clean ruthenium (0001) surface, (cyclopentadienyl)trimethoxohafnium adsorbed on a full inhibitor layer of butanethiol (bound by BuSH → C4H9S* + ½ H2; 5.7 per nm²), 1.57 nm² cell / r2SCAN+rVV10 (remark: not checked against measurements) / ΔE_ads for the molecularly adsorbed state (negative = stable): -0.55 eV
TS1 of aqueous Si-N scission by OH⁻ (silicon nitride modeled as the cluster Si(NH₂)₂F-N(SiH₃)₂), 3 further explicit waters, etchant at 1 mol/L, associative path; at this point: Si-O forms and H transfer / ωB97M-V/SMD//B3LYP-D4 / Wiberg bond index (WBI) for the Si-N bond to the departing group: 0.70 / partial charge on the central Si from IAO population analysis: 1.81 e / IAO charge q(N) of the leaving atom: -1.34 e / Wiberg bond index (WBI) for the incipient Si–O bond: 0.15
free-standing (101) slab of tetragonal (P42/nmc) Hf₀.₅Zr₀.₅O₂ with 4 cation layers, indexed on a 3.6 × 3.6 × 5.2 Å cell, Hf and Zr in alternate planes, bare / one-shot HSE06 on r2SCAN+rVV10 orbitals and geometries (remark: not checked against measurements; the k-mesh can miss a band edge) / ionization energy of the surface with the higher vacuum level: 7.90 eV / ionisation potential referenced to the lower of the two faces' vacuum levels: 7.87 eV / electron affinity Eea of the termination with the higher vacuum energy: 2.25 eV / electron affinity Eea of the termination with the lower vacuum energy: 2.23 eV / theoretical electronic band gap (counting any surface states): 5.64 eV
the reaction Mo((CH3)3CN)2Cl2(g) + 2 AlH3(N(CH3)3)(g) → Mo(s) + 2 AlCl(g) + 3/2 CH3C(CH2)CH3(g) + 2 N(CH3)3(g) + 2 HCN(g) + 5 H2(g) / ωB97M(2) with measured sublimation enthalpies (remark: the same calculation in ωB97M-V missed its lab check) / 298 K reaction enthalpy: 5.72 eV
amorphous Si₃N₄ with 4.3×10¹⁴ cm⁻² NH₂ and 4.3×10¹⁴ cm⁻² NH, reaction N-H* + HfCl4 → N-HfCl3* + HCl at a full inhibitor layer of acetylacetone (enol) (bound by Hacac + NH2* → C5H7O2* + NH3; 3.4 per nm²), 1.16 nm² cell, gas at 10 Pa / transition-state theory on optB88-vdW//r2SCAN+rVV10 (remark: not checked against measurements; an unconfirmed saddle; its edge-sharing tetrahedra may be unusually reactive; one patch of a glass that a learned potential made; the slab has a lower form; with estimated vibrations) / log10 of the net turnover frequency in s⁻¹ at 150 °C, neglecting competing reactions: -23.3 / log10 of the net turnover frequency in s⁻¹ at 250 °C, neglecting competing reactions: -17.2 / log10 of the net turnover frequency in s⁻¹ at 350 °C, neglecting competing reactions: -14.6
amorphous HfO2 with 6.7 OH per nm², reaction O-H* + Zr(NMe2)4 → O-Zr(NMe2)3* + HNMe2 (Zr(NMe2)4 = tetrakis(dimethylamido)zirconium), 1.19 nm² cell, gas at 10 Pa / transition-state theory on optB88-vdW//r2SCAN+rVV10 (remark: not checked against measurements; an upper limit; one patch of a glass that a learned potential made; with estimated vibrations) / Arrhenius activation energy for desorption of the gaseous product at 250 °C: 0.94 eV / log10 of the desorption rate constant of the gaseous product in s⁻¹ at 250 °C: 10.2
an adatom of Si on free-standing monolayer 2H-WSe2 / dielectric-dependent range-separated hybrid r2SCAN (remark: such values missed their lab check) / (+1/+2) level relative to the valence band maximum: 0.37 eV / (+1/+2) level's depth below the conduction band minimum: 2.20 eV / (+2/+1) transition level referenced to vacuum: -5.39 eV / (0/+1) level relative to the valence band maximum: 0.89 eV / donor ionization energy (0/+1): 1.69 eV / (+1/0) transition level referenced to vacuum: -4.88 eV
dissociative electron ionisation of isolated ScCl₃(NH₃) (products: ScCl₃, NH₃⁺, 2 e⁻) / CCSD(T)//ωB97X-D3(BJ) (remark: not checked against measurements) / 0 K thermochemical limit for the reaction: 11.79 eV
surface step Al(CH₃)₃Cl* + Ta(CH₃)₃Cl* → Ta(CH₃)₄Cl* + Al(CH₃)₂Cl* on the aluminum-terminated (110) face of Al₃Ta / optB88-vdW//rev-vdW-DF2 (remark: the same calculation in rev-vdW-DF2 missed its lab check; only an estimate, as no saddle converged) / Ea relative to separately adsorbed reactants: 1.47 eV
interstitial hydrogen in amorphous indium gallium zinc oxide (In:Ga:Zn = 1:1:4), 156-atom sample no. 4, Fermi level at the conduction band minimum, against ½H2 / HSE06 hybrid DFT (remark: a learned potential made the glass; not checked against measurements) / minimum formation energy among the sites for charge +1: -0.85 eV / formation energy at the most stable site in charge state -1 (hydride only at charge -1): 0.15 eV
interstitial oxygen in amorphous indium gallium oxide (In:Ga = 2:1), at a site where it rests at charge 0 as a peroxide ion, with O bonded to In at 2.18 Å, In at 2.23 Å, In at 2.26 Å, and O bonded to In at 2.17 Å, In at 2.43 Å, In at 2.56 Å / DD-PBE0 (remark: a learned potential made the glass; not checked against measurements, and a related check on crystals missed; one site in one model) / (-2/0) level's depth below the conduction band minimum: 1.12 eV / (-2/0) level relative to the valence band maximum: 2.23 eV
aqueous conversion of [LaF2(H2O)6]⁺ (dodecahedral, singlet) to [LaF2(H2O)5]⁺ (capped trigonal prismatic, singlet), balanced by liquid water / PBE0-D3(BJ)/SMD//B3LYP-D4 with no outer waters (remark: not checked against measurements) / standard-state Gibbs free energy change (25 °C): -3.1 kJ/mol
a-InGaZnO₄ obtained at a quenching rate of 3 K ps⁻¹, O atom (bonded to 2 In, 1 Ga and 2 Zn; to 2 In, 1 Ga and 1 Zn without the defect; 2.43 Å from the defect) at an O vacancy (charge +2; the missing O was bonded to 1 In, 1 Ga and 2 Zn; nearest metals Zn at 2.1 Å, Zn at 2.2 Å, Ga at 2.2 Å, In at 2.3 Å and Ga at 2.9 Å) / LAK on r2SCAN geometries (remark: such values missed their lab check; a learned potential made the glass) / ¹⁷O quadrupole coupling constant (C_Q): -1.94 MHz
the gas-phase dissociation Fe(CO)(NO)⁻ → Fe(NO)⁻ + CO / ωB97M-V//ωB97X-D3(BJ) (remark: not checked against measurements; spin-contaminated) / reaction energy for dissociation at 0 K: 1.19 eV
cobalt disilicide (CoSi₂) in Fm3̄m, randomly distributed substitutional P on Si sites, 5.8 per 100 lattice sites, or 9% of the Si sites / DFT (PBEsol) / ρ: 5.15 g/cm3 / ΔV/V0 vs. the defect-free crystal with equal site count (uncertainty ≥ 0.5 percentage points): -0.7 %
indium monophosphide (InP) in F4̄3m, Y substituting for In at the (110) antiphase boundary, after sliding sideways from the ideal structure, charge 0 / r2SCAN meta-GGA / QTAIM charge of Y in the site adjacent to the fault plane: 1.77 e / nearest-neighbor distance of Y on the site nearest the fault plane: 2.65 Å / net atomic charge of Y from Bader analysis, far from the fault: 1.86 e / dNN(Y) far from the fault: 2.686 Å / relaxation volume far from the fault: 10.7 Å3
the N-terminated rock-salt TaN(111) / fcc Ir(111) junction, listed from the bottom up, matched at 3:4 surface cells, strained by up to 0.5%, each crystal's close-packed rows turned from the last one's by 30° / r2SCAN meta-GGA (remark: this method missed its lab check; an idealized interface) / Ir-on-TaN work of adhesion: 1.16 J/m2
elemental silicon (Si), defect pair of Zn on a lattice site and Ga on a lattice site, charge 0, spin 1/2, about Cs symmetry, nucleus: Si with 4 Si at 2.36 to 2.37 Å, 3.82 Å from the atom with the most spin, mean of 2 alike / HSE06 hybrid DFT (remark: probably depends on the cell's size) / spin density integrated over the atom's Voronoi cell: 0.019 electrons / l = 0 projected spin population in the atom's PAW sphere: 0.001 electrons / PAW-sphere p spin population of the atom: 0.009 electrons / Nd↑ − Nd↓ in the atom's PAW sphere: 0.001 electrons
Cu native-oxide surrogate, Cu₂O(100) with 5.6 bridging OH per square nanometer, reaction [C4H9S]* + MoCl5 → Cl* + [C4H9S]MoCl4 at a full inhibitor layer of butanethiol (bound by BuSH + OH* → C4H9S* + H2O; 5.6 per nm²), 1.43 nm² cell, gas at 10 Pa / transition-state theory on rev-vdW-DF2//r2SCAN+rVV10 (remark: not checked against measurements; a higher saddle may lie on the way; a surface atom is drawn up, over an unknown barrier; from a constrained structure, not a true saddle; includes a rearrangement of the surface; other bonds change too; the adsorbed precursor is ionized, so this holds only at about one per cell; the top may be a constrained point on the way into the layer; with estimated vibrations) / log10 of the net turnover frequency in s⁻¹ at 250 °C, neglecting competing reactions: -21.6 / log10 of the net turnover frequency in s⁻¹ at 400 °C, neglecting competing reactions: -16.7 / log10 of the net turnover frequency in s⁻¹ at 550 °C, neglecting competing reactions: -13.6
shorted metal-ferroelectric-metal structure of Pca2_1 Hf₀.₅Zr₀.₅O₂(001) with Ti-terminated TiN(111) as top and bottom electrodes, 8 cation planes thick, ordered alloy, rock-salt TiN strained to fit the film, abrupt single-domain model, polarization counted from cubic fluorite, with 1/6 O removed for each outermost cation at its top interface, polarized away from the top interface / LDA on r2SCAN+rVV10 geometries (remark: the same calculation in HSE06 missed its lab check; the film became distorted at an interface) / electron Schottky barrier height with polarization pointing away from the interface: 0.64 eV / electron SBH at the interface on the head side of the polarization vector: 0.42 eV / hole Schottky barrier height with polarization pointing away from the interface: 3.31 eV / hole SBH at the interface on the head side of the polarization vector: 3.53 eV
SiH4 adsorbed on α-quartz SiO2(0001) with 9.7 geminal silanols per nm², coverage 0.70 per nm², intact / rev-vdW-DF2//r2SCAN+rVV10 (remark: the same calculation in r2SCAN+rVV10 missed its lab check) / energy of adsorption, negative when adsorption is favorable: -0.17 eV
Si2N2O in Cmc21, P on Si's site next to interstitial H, charge -1, spin 1/2, about C1 symmetry, nucleus: Si with 1 O at 1.62 Å and 3 N at 1.72 to 1.73 Å, 2.74 Å from the atom with the most spin / r2SCAN on HSE06 geometries (remark: this charge is never the stable one; the isotropic part lacks core polarization) / Si-29 contact hyperfine constant: -9.86 MHz / ²⁹Si anisotropic HFCC A_aniso (A∥ = A_iso + 2A_aniso): -0.89 MHz
gas-phase adduct of Co(CO)₃ with SiH₂Cl₂ preceding oxidative addition to form Co(SiH₂Cl)Cl(CO)₃, doublet / PBE0-D3(BJ)//ωB97X-D3(BJ) (remark: not checked against measurements) / H(298 K) − ΣH(free reactants, 298 K): -59.0 kJ/mol
Si on the Mo site at the (112)[11̄0] symmetric tilt grain boundary in C11b MoSi₂, one antisite atom per 0.82 nm² / r2SCAN meta-GGA (remark: not checked against measurements; the antisite atom relaxes over 1 Å off that site) / min E_seg vs. substitutional solute in bulk MoSi₂ (E_seg < 0: segregation favored): -2.81 eV